## gallium monoarsenide (F-43m), constant hydrostatic P = 8 GPa, tension ∥ [100], other σij relaxed, σ and ε referenced to the state under P alone
DFT-r2SCAN results
remark: past the first instability in r2SCAN
min. phonon freq. (27.5% tensile strain, small-supercell q-points, excl. Γ acoustic modes, imaginary if < 0): 0.89 THz

## CoSi2 (Fm-3m), fluorite-type structure, in biaxial tension in (110), equal strains in the plane, free along its normal
DFT-r2SCAN results
remark: past the first instability in r2SCAN
frequency of the softest non-translational phonon mode in a small supercell under 6% biaxial strain (negative values denote imaginary modes): -2.75 THz
frequency of the softest non-translational phonon mode in a small supercell under 8% biaxial strain (negative values denote imaginary modes): -4.22 THz
frequency of the softest non-translational phonon mode in a small supercell under 13.5% biaxial strain (negative values denote imaginary modes): -5.47 THz

## molybdenum (Im-3m), fully relaxed (112)[-1-11] shear deformation
DFT-r2SCAN results
frequency of the softest non-translational phonon mode in a small supercell under 17.5% shear strain (negative values denote imaginary modes): 2.36 THz

## NiAl (Pm-3m), in tension along [100], other stresses relaxed
DFT-r2SCAN results
min. phonon freq. (35% tensile strain, small-supercell q-points, excl. Γ acoustic modes, imaginary if < 0): 2.14 THz
min. phonon freq. (37.5% tensile strain, small-supercell q-points, excl. Γ acoustic modes, imaginary if < 0): 1.38 THz

## hafnium(IV) oxide (P21/c), shear along [00-1] on (110) with the remaining stresses relaxed, baddeleyite cell with a < b < c and β = 100°
DFT-r2SCAN results
minimum optical phonon frequency at Γ (10.5% shear strain, imaginary shown as negative): 2.75 THz

## tungsten silicide (I4/mmm), C11b phase, tensile loading in the [100] direction with the other stresses relaxed, hydrostatic pressure fixed at 8 GPa, stress and strain measured from the hydrostatically loaded state
DFT-r2SCAN results
min. phonon freq. (10% tensile strain, small-supercell q-points, excl. Γ acoustic modes, imaginary if < 0): 2.93 THz
min. phonon freq. (12.5% tensile strain, small-supercell q-points, excl. Γ acoustic modes, imaginary if < 0): 1.73 THz

## tantalum(III) nitride (P-6m2), WC-type, equibiaxial tensile strain in the (11-20) plane, relaxed along the plane normal
DFT-r2SCAN results
frequency of the softest non-translational phonon mode in a small supercell under 10% biaxial strain (negative values denote imaginary modes): 2.26 THz

## RuAl (Pm-3m), under a constant hydrostatic pressure of 4 GPa, in tension along [111], other stresses relaxed, stress and strain counted from the hydrostatic state
DFT-r2SCAN results
remark: run without spin, though a magnetic state lies lower at the highest stress; past the first instability in r2SCAN
min. phonon freq. (15% tensile strain, small-supercell q-points, excl. Γ acoustic modes, imaginary if < 0): -1.81 THz

## elemental tantalum (Im-3m), constant hydrostatic P = 8 GPa, tension ∥ [111], other σij relaxed, σ and ε referenced to the state under P alone
DFT-r2SCAN results
min. phonon freq. (20% tensile strain, small-supercell q-points, excl. Γ acoustic modes, imaginary if < 0): 0.39 THz

## aluminium nitride (P63mc), wurtzite-type, sheared along [-12-10] on (10-11) with the remaining stresses relaxed to zero
DFT-r2SCAN results
frequency of the softest non-translational phonon mode in a small supercell under 24.5% shear strain (negative values denote imaginary modes): 4.53 THz

## elemental rhodium (Fm-3m), under equibiaxial tensile strain in the (110) plane, relaxed along the normal
DFT-r2SCAN results
remark: run without spin, though a magnetic state lies lower at the highest stress
frequency of the softest non-translational phonon mode in a small supercell under 8% biaxial strain (negative values denote imaginary modes): 0.96 THz

## Si3N4 (P63/m), β-Si3N4-type structure, in biaxial tension in (0001), equal strains in the plane, free along its normal
DFT-r2SCAN results
frequency of the softest non-translational phonon mode in a small supercell under 12% biaxial strain (negative values denote imaginary modes): 5.69 THz

## aluminium (Fm-3m), fully relaxed (111)[-1-12] shear deformation
DFT-r2SCAN results
remark: past the first instability in r2SCAN
frequency of the softest non-translational phonon mode in a small supercell under 17.5% shear strain (negative values denote imaginary modes): -0.89 THz
frequency of the softest non-translational phonon mode in a small supercell under 21% shear strain (negative values denote imaginary modes): -2.11 THz

## indium monoarsenide (F-43m), under [111] uniaxial tensile stress
DFT-r2SCAN results
min. phonon freq. (15% tensile strain, small-supercell q-points, excl. Γ acoustic modes, imaginary if < 0): 1.43 THz

## ZnO (P63mc), wurtzite structure, in tension along [2-1-10], other stresses relaxed
DFT-r2SCAN results
min. phonon freq. (17.5% tensile strain, small-supercell q-points, excl. Γ acoustic modes, imaginary if < 0): 1.91 THz

## Al3Sc (Pm-3m), L12 structure, in tension along [100], other stresses relaxed
DFT-r2SCAN results
remark: past the first instability in r2SCAN
min. phonon freq. (15% tensile strain, small-supercell q-points, excl. Γ acoustic modes, imaginary if < 0): -2.21 THz
min. phonon freq. (25% tensile strain, small-supercell q-points, excl. Γ acoustic modes, imaginary if < 0): -5.16 THz

## titanium(III) nitride (Fm-3m), constant hydrostatic P = 4 GPa, tension ∥ [100], other σij relaxed, σ and ε referenced to the state under P alone
DFT-r2SCAN results
remark: past the first instability in r2SCAN
min. phonon freq. (10% tensile strain, small-supercell q-points, excl. Γ acoustic modes, imaginary if < 0): -2.26 THz
min. phonon freq. (12.5% tensile strain, small-supercell q-points, excl. Γ acoustic modes, imaginary if < 0): -6.35 THz

## moly disilicide (I4/mmm), C11b-type structure, uniaxially strained normal to (100), without Poisson contraction
DFT-r2SCAN results
min. phonon freq. (12% tensile strain, small-supercell q-points, excl. Γ acoustic modes, imaginary if < 0): 3.07 THz
min. phonon freq. (15% tensile strain, small-supercell q-points, excl. Γ acoustic modes, imaginary if < 0): 1.89 THz

## copper (Fm-3m), uniaxial tension along [100] superimposed on a constant hydrostatic tensile stress of 2 GPa, other stress components relaxed, stress and strain relative to the hydrostatic state
DFT-r2SCAN results
min. phonon freq. (10% tensile strain, small-supercell q-points, excl. Γ acoustic modes, imaginary if < 0): 2.13 THz

## carbon (Fd-3m), strained along the (100) plane normal, no lateral cell relaxation
DFT-r2SCAN results
remark: past the first instability in r2SCAN
min. phonon freq. (33% tensile strain, small-supercell q-points, excl. Γ acoustic modes, imaginary if < 0): -4.53 THz

## SiC (P63mc), 4H polytype, in compression along [2-1-10], other stresses relaxed
DFT-r2SCAN results
lowest normal-mode frequency of a small supercell at 12% compression strain (center-of-mass translations omitted, negative for an unstable mode): 5.47 THz
lowest normal-mode frequency of a small supercell at 16% compression strain (center-of-mass translations omitted, negative for an unstable mode): 5.16 THz

## zirconium(III) nitride (Fm-3m), fully relaxed (111)[11-2] shear deformation
DFT-r2SCAN results
frequency of the softest non-translational phonon mode in a small supercell under 21% shear strain (negative values denote imaginary modes): 2.09 THz
frequency of the softest non-translational phonon mode in a small supercell under 24.5% shear strain (negative values denote imaginary modes): 1.38 THz